Calculated properties

V_O–2H complex near the interface of a-SiO2 on a-InGaZnO4 (within non-crystalline SiO2, 5.6 Å from interface no. 2) was studied in TASK (remark: one site in one model; a metastable level in HSE06; the same calculation in HSE06 missed its lab check), where its transition level above valence band of amorphous InGaZnO4 (+2/0) equals 0.80 eV.